rhombohedral BeHgZn2S4 (space group R3m, rhombohedral), +0.75% [1-100] uniaxial strain by r2SCAN → static k value 11.1
tetragonal Hf2GeN4 (space group I-42d, tetragonal), +1.2% [001] uniaxial strain by PBEsol → static k value 30.5
beta-Al2TiO5 (space group Cmcm), -2% uniaxial strain along [001] by r2SCAN → static k value 12.8
orthorhombic RbNa2F3 (space group Immm, orthorhombic) by r2SCAN → static k value 5.8
trigonal magnesium selenide (MgSe) (space group P3m1, trigonal) by r2SCAN → static k value 6.7
rhombohedral MgAl2TiO6 (space group R3, rhombohedral) by PBEsol → static k value 14.9
Sr2AuO2Br (space group R-3m) by PBEsol → static k value 8.5
NaAg2BiBr4Cl2 (space group P1) by r2SCAN → static k value 11.6
orthorhombic strontium orthogermanate (Sr2GeO4) (space group Ama2, orthorhombic), (010) plane strained biaxially by -3% by r2SCAN → static k value 11.2
PtN2 (space group Pa-3), +0.75% uniaxial strain along [001] by r2SCAN → static k value 19.7
SrSnSeO6 (space group P312) by r2SCAN+D3(BJ) → static k value 9.5
monoclinic Mg3O2Se (space group Cc, monoclinic) by PBEsol → static k value 9.1
monoclinic La4S2TeSeH4 (space group C2/m, monoclinic), (010) plane strained biaxially by +1.5% by PBEsol → static k value 15.6
monoclinic calcium metaniobate (CaNb2O6) (space group C2/m, monoclinic) by PBEsol → static k value 15.9 [expt.: CaNb2O6 (Pbcn): static permittivity 22.8 (298 K, component 11, at 5-500 kHz)]
monoclinic lanthanum disulfide (LaS2) (space group C2/m, monoclinic) by PBEsol → static k value 16.3
tetragonal InB4PSb4 (space group I-4, tetragonal) by r2SCAN → static k value 14.4
Al2ZrO5 (space group Cmcm) by PBEsol (remark: doubtful: two programs disagree under PBEsol) → static k value 35.6
CsRb3Au2Bi2 (space group Pm) by PBEsol (remark: doubtful) → static k value 14.5
monoclinic NaTlSe3 (space group Cm, monoclinic) by r2SCAN (remark: doubtful: it relaxed to a cell whose proportions differ from the given one's by over 8%) → static k value 19.6
RbClF6 (space group R-3m) by PBEsol (remark: doubtful: two programs disagree under PBEsol) → static k value 10.0
pyrochlore yttrium hafnate by r2SCAN+D3(BJ) → static k value 33.1
RaSrMgMoO6 (space group F-43m), on the lattice of BaSrMgMoO6 by r2SCAN → static k value 25.4
RbNa2H3 (space group Immm) by r2SCAN+D3(BJ) → static k value 7.8
orthorhombic LiMgInO3 (space group Imm2, orthorhombic) by PBEsol → static k value 15.7